o-ZrO2 (Pca2₁, polar), (001) layer biaxially strained by +2% / r²SCAN+rVV10 / effective coordination number of Zr: 6.6 / mean bond length of Zr: 2.158 Å / effective coordination number of O: 3.3 / mean bond length of O: 2.158 Å